DFT results

At the optB88-vdW//rev-vdW-DF2 level, an adlayer of acac on Ni/Si-terminated NiSi(010) (axes b < a < c) (1.73 nm² cell, acac: acetylacetonate) (remark: not checked against measurements) shows a mean formation energy per adsorbate (0.6 per nm², against CH4(g), H2O(g) and H2(g)) of 2.37 eV, a mean formation energy per adsorbate (1.2 per nm², against CH4(g), H2O(g) and H2(g)) of 2.39 eV, a mean formation energy per adsorbate (1.7 per nm², against CH4(g), H2O(g) and H2(g)) of 2.47 eV, a mean formation energy per adsorbate (2.3 per nm², against CH4(g), H2O(g) and H2(g)) of 2.56 eV, a mean formation energy per adsorbate (2.9 per nm², against CH4(g), H2O(g) and H2(g)) of 2.99 eV and a mean formation energy per adsorbate (3.5 per nm², against CH4(g), H2O(g) and H2(g)) of 3.33 eV. At the r²SCAN+rVV10//rev-vdW-DF2 level, B/Mo(110) adlayer system with atomic B (slab cell with a surface area of 1.12 nm²) (remark: lies above a mixture of thinner and denser layers in rev-vdW-DF2) shows a mean formation energy per adsorbate (2.7 per nm², against BH3(g) and H2(g)) of -1.37 eV, a mean formation energy per adsorbate (8.0 per nm², against BH3(g) and H2(g)) of -1.50 eV, a mean formation energy per adsorbate (14.3 per nm², against BH3(g) and H2(g)) of -1.44 eV and a mean formation energy per adsorbate (16.9 per nm², against BH3(g) and H2(g)) of -1.42 eV. According to rev-vdW-DF2, an adlayer of atomic N on Ir(111) (1.03 nm² cell) has a mean formation energy per adsorbate (1.0 per nm², against N2(g)) of -0.35 eV, a mean formation energy per adsorbate (3.9 per nm², against N2(g)) of -0.24 eV, a mean formation energy per adsorbate (5.8 per nm², against N2(g)) of -0.06 eV, a mean formation energy per adsorbate (7.8 per nm², against N2(g)) of 0.15 eV, a mean formation energy per adsorbate (9.7 per nm², against N2(g)) of 0.36 eV and a mean formation energy per adsorbate (11.6 per nm², against N2(g)) of 0.55 eV. According to optB88-vdW//rev-vdW-DF2, surface-bound CH3C on the Ni-terminated (100) plane of delta-phase Ni2Si (unit-cell axes b < a < c) (slab cell with a surface area of 1.05 nm²) (remark: not checked against measurements) has a mean formation energy per adsorbate (1.0 per nm², against CH4(g) and H2(g)) of 2.13 eV, a mean formation energy per adsorbate (1.9 per nm², against CH4(g) and H2(g)) of 2.21 eV, a mean formation energy per adsorbate (2.9 per nm², against CH4(g) and H2(g)) of 2.31 eV and a mean formation energy per adsorbate (9.6 per nm², against CH4(g) and H2(g)) of 2.59 eV. According to RPBE//rev-vdW-DF2, CH3C adsorbed on Al-terminated γ-TiAl(110) (slab cell with a surface area of 1.37 nm²) (remark: not checked against measurements; the surface itself rearranges) has a mean formation energy per adsorbate (8.8 per nm², against CH4(g) and H2(g)) of 2.89 eV and a mean formation energy per adsorbate (9.5 per nm², against CH4(g) and H2(g)) of 3.01 eV. At the optB88-vdW//rev-vdW-DF2 level, an adlayer of NH on Si/Ti-terminated C54-TiSi2(131) (axes a < b < c) (1.11 nm² cell) (remark: not checked against measurements; the surface itself rearranges) shows a mean formation energy per adsorbate (10.9 per nm², against NH3(g) and H2(g)) of -0.73 eV, a mean formation energy per adsorbate (12.7 per nm², against NH3(g) and H2(g)) of -0.68 eV, a mean formation energy per adsorbate (14.5 per nm², against NH3(g) and H2(g)) of -0.58 eV and a mean formation energy per adsorbate (16.3 per nm², against NH3(g) and H2(g)) of -0.51 eV. According to r²SCAN+rVV10//rev-vdW-DF2, IrAl(110) slab with Al/Ir termination and an adsorbed layer of Al atoms (slab cell with a surface area of 1.02 nm²) (remark: not checked against measurements) has a mean formation energy per adsorbate (1.0 per nm², against Al(s)) of -0.91 eV, a mean formation energy per adsorbate (3.9 per nm², against Al(s)) of -0.79 eV, a mean formation energy per adsorbate (9.8 per nm², against Al(s)) of -0.56 eV, a mean formation energy per adsorbate (11.7 per nm², against Al(s)) of -0.54 eV, a mean formation energy per adsorbate (13.7 per nm², against Al(s)) of -0.48 eV and a mean formation energy per adsorbate (15.6 per nm², against Al(s)) of -0.46 eV. According to rev-vdW-DF2, an adlayer of CoCp on Co/Si-terminated CoSi(100) (slab cell with a surface area of 1.56 nm²) (remark: not checked against measurements; a forced packing, past saturation) has a mean formation energy per adsorbate (5.1 per nm², against Co(s), CH4(g) and H2(g)) of 5.91 eV. At the optB88-vdW//rev-vdW-DF2 level, an adlayer of tmm on Al-terminated RuAl(100) (1.07 nm² cell, tmm: trimethylenemethane) (remark: not checked against measurements) shows a mean formation energy per adsorbate (0.9 per nm², against CH4(g) and H2(g)) of 2.43 eV, a mean formation energy per adsorbate (1.9 per nm², against CH4(g) and H2(g)) of 2.38 eV, a mean formation energy per adsorbate (2.8 per nm², against CH4(g) and H2(g)) of 2.40 eV and a mean formation energy per adsorbate (3.7 per nm², against CH4(g) and H2(g)) of 2.89 eV. According to rev-vdW-DF2, N-terminated ε-TaN(10-11) covered with atomic bromine (slab cell with a surface area of 1.12 nm²) (remark: not checked against measurements) has a mean formation energy per adsorbate (7.1 per nm², against Br2(g)) of -2.38 eV and a mean formation energy per adsorbate (8.0 per nm², against Br2(g)) of -2.13 eV. According to rev-vdW-DF2, CoSi2(111)-Si surface carrying an atomic P adlayer (slab cell with a surface area of 1.12 nm²) (remark: not checked against measurements) has a mean formation energy per adsorbate (0.9 per nm², against PH3(g) and H2(g)) of -0.63 eV, a mean formation energy per adsorbate (2.7 per nm², against PH3(g) and H2(g)) of -0.78 eV, a mean formation energy per adsorbate (5.4 per nm², against PH3(g) and H2(g)) of -0.77 eV, a mean formation energy per adsorbate (8.1 per nm², against PH3(g) and H2(g)) of -0.74 eV, a mean formation energy per adsorbate (10.8 per nm², against PH3(g) and H2(g)) of -0.64 eV and a mean formation energy per adsorbate (13.5 per nm², against PH3(g) and H2(g)) of -0.55 eV. According to r²SCAN+rVV10//rev-vdW-DF2, B/Rh(211) adlayer system with atomic B (slab cell with a surface area of 1.07 nm²) (remark: the surface itself rearranges; the slab's lower magnetic state isn't used) has a mean formation energy per adsorbate (23.4 per nm², against BH3(g) and H2(g)) of -1.56 eV.